DFT results

Compound, Symmetry, Case, Functional, Remark, Result
the gas-phase dissociation W(vinyl)Cl5 → WCl5 + C2H3, -, -, PBE0-D3(BJ)//ωB97X-D3(BJ), not checked against measurements, bond dissociation energy at 0 K 1.41 eV
"InGaZnO4 (amorphous, low density, 5.53 g/cm³)", -, "O atom (bonded to 1 Ga and 2 Zn; 2.51 Å from the defect) at an O vacancy (charge +2; the missing O was bonded to 1 In, 1 Ga and 1 Zn; nearest metals Ga at 1.8 Å, Zn at 1.8 Å, In at 2.2 Å, Zn at 2.8 Å and Zn at 3.3 Å)", r²SCAN, such values missed their lab check; a learned potential made the glass, quadrupole coupling C_Q of ¹⁷O 5.49 MHz; field-gradient asymmetry η 0.38
non-crystalline ZrO2, -, "reaction Zr-O + H2O → Zr-OH + H-O of one molecule with one Zr-O bond, at one 2.05 Å bond picked as typical, with the attacked Zr bonded to 6 O, and the leaving O to 3 Zr at angles of 99° and 125° to the bond", PBE0-D3(BJ) on r²SCAN+rVV10 geometries, a learned potential made the glass, "theoretical gap of the cell at Γ (before the molecule comes) 5.81 eV; theoretical gap of the cell at Γ (with the molecule beside it, before it reacts) 5.79 eV"
amorphous SiO2 with 4.1 OH per nm², -, "reaction C2H5O* + H2 → EtOH + H* at a full inhibitor layer of ethanol (bound by EtOH + OH* → C2H5O* + H2O; 3.4 per nm²), 1.45 nm² cell, gas at 10 Pa", transition-state theory on optB88-vdW//r²SCAN+rVV10, r2SCAN+rVV10 missed its lab check on layers' densities and losses; one patch of a glass that a learned potential made; the saddle covers only part of the step; the slab has a lower form, Arrhenius activation energy of the reaction from the adsorbed state (250 °C) 2.31 eV; log10 of the rate constant of the reaction from the adsorbed state in s⁻¹ (250 °C) -12.1; log10 of the reverse rate constant in s⁻¹ (250 °C) -0.2; log10 of the reaction probability per collision (250 °C) -23.7
amorphous In-Ga-O with In:Ga = 3:1, -, "O atom (neighbours Ga at 1.84 Å (which has 4 O), In at 2.11 Å (5 O), In at 2.21 Å (6 O); 2.57 Å from the defect) at an O vacancy (charge 0; the missing O was bonded to 2 In and 2 Ga; nearest metals Ga at 1.8 Å, In at 1.9 Å, Ga at 2.2 Å, In at 2.7 Å and Ga at 3.3 Å)", LAK on r²SCAN geometries, such values missed their lab check; a learned potential made the glass; it may ionize in a larger cell, quadrupole coupling C_Q of ¹⁷O 4.94 MHz; field-gradient asymmetry η 0.15
"a 4-atom Co cluster on Ru(0001), with a quarter layer of O in hcp hollows (2×2)", -, "lowest form found, unreacted with the surface", r²SCAN+rVV10, "this method missed its lab check; a larger cell may hold a lower, longer shape; rests on an intact structure that is metastable against reacting with the surface; the program warned about an electronic state; the slab's magnetism may be an artefact", energy to detach one atom as an isolated adatom 0.55 eV
polar orthorhombic HfO2, "Pca21, orthorhombic", Mo_Hf, HSE, -, "distance from the Mo atom to its nearest neighbour, O (charge -1) 2.05 Å; displacement of the Mo atom from the lattice site (charge -1) 0.24 Å; distance from the Mo atom to its nearest neighbour, O (charge -2) 2.08 Å; displacement of the Mo atom from the lattice site (charge -2) 0.45 Å; distance from the Mo atom to its nearest neighbour, O (charge -3) 2.07 Å; displacement of the Mo atom from the lattice site (charge -3) 0.62 Å"
clean W(110) surface, -, "reaction [C4H10O3P]H* + Hf(MeCp)2Me(OMe) → [C4H10O3P]Hf(MeCp)2(OMe)* + CH4 (Hf(MeCp)2Me(OMe) = methoxo(methyl)bis(methylcyclopentadienyl)hafnium) at a full inhibitor layer of butylphosphonic acid (bound by BuPO3H2 → PC4H10O3* + ½ H2; 5.4 per nm²), 1.48 nm² cell, gas at 10 Pa", transition-state theory on r²SCAN+rVV10, "not checked against measurements; from a constrained structure, not a true saddle; the final products' energy is unknown; with estimated vibrations", "log10 of the net rate per site in s⁻¹, ignoring competing reactions (150 °C) -57.6; log10 of the net rate per site in s⁻¹, ignoring competing reactions (250 °C) -47.6; log10 of the net rate per site in s⁻¹, ignoring competing reactions (350 °C) -40.8"
wurtzite BeO, "P63mc, hexagonal", H_i, r²SCAN, -, Bader charge of the H atom (defect charge +1) 0.57 e; Bader charge of the H atom (defect charge -1) -0.84 e
clean (10-10) surface of AlN, -, "N atom (in C4H13N2Si; bonded to 2 C and Si) of reacted SiH(NMe2)3 (split into C4H13N2Si (on Al and N) and C2H6N (on Al)), coverage 1.08 per nm²", PBEsol ΔSCF on r²SCAN+rVV10 geometries, not checked against measurements; other products may be lower, core-level N 1s binding-energy shift (relative to N bonded to 2 C and Si in gaseous SiH(NMe2)3) -0.28 eV
otherwise clean Si(001)-2×1, -, "reaction CH2* → CH* + H* (decomposition of an adsorbed fragment; the group's H moves to a surface Si atom that is bonded to its site) bridging neighbouring atoms of two dimers in one row (Si and Si), 2.36 nm² cell", r²SCAN+rVV10, "not checked against measurements; a state with two lone dangling bonds may have a lower, spin-polarized form", reaction energy 0.85 eV
Dy2O3, Ia-3, S on O's site, r²SCAN with HSE06 band edges, a further charge may be stable, highest stable charge 6 e; lowest stable charge -1 e